Calculated properties

| Crystal | Space group | System | Theory | Remark | Result |
|---|---|---|---|---|---|
| zinc-blende GaAs | F-43m | O on As's site, charge 0, spin 1/2, about C3v symmetry, nucleus: As with 4 Ga at 2.45 to 2.46 Å, 10.08 Å from the atom with the most spin, mean of 3 alike | DD-PBE0 on HSE06 geometries | this charge is never the stable one; the sign means little, as η is near 1 | quadrupole coupling eQVzz/h of ⁷⁵As -2.32 MHz |
| alpha-quartz SiO₂ | - | defect pair of an As-for-Si substitution and a F interstitial defect (As(Si)–Fᵢ), charge +1, spin 1/2, about C1 symmetry, nucleus: As with 4 O at 1.68 to 1.69 Å, part of the defect, 2.35 Å from the atom with the most spin | PBEsol on HSE06 geometries | - | quadrupole coupling eQVzz/h of ⁷⁵As 30.3 MHz; net spin on the atom (in its Voronoi cell) -0.003 electrons |